{"formula": "orthorhombic Ti3TaIn2", "sg": "Cmmm, No. 65", "xc": "r2SCAN+rVV10", "density [g cm⁻³]": 8.42, "energy above the convex hull of competing phases [meV/atom]": 25, "E_coh per atom [eV/atom]": 4.92, "electronic density of states at the Fermi level N(EF) [per eV per atom]": 0.78}